{"formula": "Ni2Al3", "sg": "P-3m1", "case": "molybdenum diffusing by the vacancy mechanism, substituting for Ni, as a complex with a vacant Ni site", "xc": "r2SCAN", "Bader charge of Mo (in the lowest state) [e]": -2.61, "magnetic moment of Mo (in the lowest state) [μB]": 0, "relaxation volume (in the lowest state) [Å³]": 6.9, "shortest Mo-Al distance (in the lowest state) [Å]": 2.53, "shortest Mo-Ni distance (in the lowest state) [Å]": 2.85}
{"formula": "single interstitial Mo atom in a-GeS2", "case": "net charge +4, mean of per-cell minimum-energy sites", "xc": "r2SCAN", "remark": "a learned potential made the glass; the guest binds to a flaw of the glass in some cells", "Bader charge of Mo [e]": 1.54, "net spin moment [μB]": 0.0}